{"formula": "trigonal Al3RuCo2", "sg": "P-3m1, trigonal", "xc": "DFT-r2SCAN", "degree of current spin polarization (negative when minority-spin dominated) [%]": 0.00, "smallest principal value of the plasma frequency tensor [eV]": 4.78, "maximum plasma frequency over all directions [eV]": 5.22, "ρλ [10⁻¹⁶ Ω m²]": 13.5, "resistivity times electron mean free path along the axis where the product is smallest [10⁻¹⁶ Ω m²]": 12.9, "highest ρλ among the transport axes [10⁻¹⁶ Ω m²]": 14.7}
{"formula": "orthorhombic Ir2MnW", "sg": "Pmma, orthorhombic", "xc": "DFT-r2SCAN", "degree of current spin polarization (negative when minority-spin dominated) [%]": 0.00, "smallest principal value of the plasma frequency tensor [eV]": 2.32, "maximum plasma frequency over all directions [eV]": 4.35, "ρλ [10⁻¹⁶ Ω m²]": 13.7, "resistivity times electron mean free path along the axis where the product is smallest [10⁻¹⁶ Ω m²]": 9.4, "highest ρλ among the transport axes [10⁻¹⁶ Ω m²]": 26.9}
{"formula": "Ta2W3Ni4", "sg": "I4mm", "xc": "DFT-r2SCAN", "degree of current spin polarization (negative when minority-spin dominated) [%]": 0.00, "smallest principal value of the plasma frequency tensor [eV]": 2.49, "maximum plasma frequency over all directions [eV]": 3.39, "ρλ [10⁻¹⁶ Ω m²]": 18.5, "resistivity times electron mean free path along the axis where the product is smallest [10⁻¹⁶ Ω m²]": 15.1, "highest ρλ among the transport axes [10⁻¹⁶ Ω m²]": 33.6}
{"formula": "orthorhombic Ni2WTa3", "sg": "Fmm2, orthorhombic", "xc": "DFT-r2SCAN", "degree of current spin polarization (negative when minority-spin dominated) [%]": 0.00, "smallest principal value of the plasma frequency tensor [eV]": 3.12, "maximum plasma frequency over all directions [eV]": 3.69, "ρλ [10⁻¹⁶ Ω m²]": 14.0, "resistivity times electron mean free path along the axis where the product is smallest [10⁻¹⁶ Ω m²]": 12.5, "highest ρλ among the transport axes [10⁻¹⁶ Ω m²]": 15.8}
{"formula": "HfTaCo3Ga", "sg": "Cmc21", "xc": "DFT-r2SCAN", "degree of current spin polarization (negative when minority-spin dominated) [%]": 0.00, "smallest principal value of the plasma frequency tensor [eV]": 1.20, "maximum plasma frequency over all directions [eV]": 1.89, "ρλ [10⁻¹⁶ Ω m²]": 29.3, "resistivity times electron mean free path along the axis where the product is smallest [10⁻¹⁶ Ω m²]": 19.8, "highest ρλ among the transport axes [10⁻¹⁶ Ω m²]": 40.1}
{"formula": "orthorhombic AlFeHf", "sg": "Cmcm, orthorhombic", "xc": "DFT-r2SCAN", "degree of current spin polarization (negative when minority-spin dominated) [%]": 0.00, "smallest principal value of the plasma frequency tensor [eV]": 1.76, "maximum plasma frequency over all directions [eV]": 2.30, "ρλ [10⁻¹⁶ Ω m²]": 31.7, "resistivity times electron mean free path along the axis where the product is smallest [10⁻¹⁶ Ω m²]": 26.0, "highest ρλ among the transport axes [10⁻¹⁶ Ω m²]": 38.6}
{"formula": "cubic CoLu", "sg": "Pm-3m, cubic", "xc": "DFT-r2SCAN", "degree of current spin polarization (negative when minority-spin dominated) [%]": 0.00, "smallest principal value of the plasma frequency tensor [eV]": 3.66, "maximum plasma frequency over all directions [eV]": 3.66, "ρλ [10⁻¹⁶ Ω m²]": 20.5, "resistivity times electron mean free path along the axis where the product is smallest [10⁻¹⁶ Ω m²]": 20.5, "highest ρλ among the transport axes [10⁻¹⁶ Ω m²]": 20.5}
{"formula": "monoclinic Al4Re7Mo", "sg": "Cm, monoclinic", "xc": "DFT-r2SCAN", "degree of current spin polarization (negative when minority-spin dominated) [%]": 0.00, "smallest principal value of the plasma frequency tensor [eV]": 4.09, "maximum plasma frequency over all directions [eV]": 4.57, "ρλ [10⁻¹⁶ Ω m²]": 14.1, "resistivity times electron mean free path along the axis where the product is smallest [10⁻¹⁶ Ω m²]": 12.9, "highest ρλ among the transport axes [10⁻¹⁶ Ω m²]": 16.2}